## BiGa₂InSb₂ (P3m1), (11-20) facet, thickness t = 4.5 Å
GGA-PBEsol results
electron affinity: 3.83 eV

## NbMoSe₄ (niobium molybdenum selenide) (Cm), two-dimensional crystal, 2L
r2SCAN+D3(BJ)-ATM results
cleavage energy: 0.38 J/m²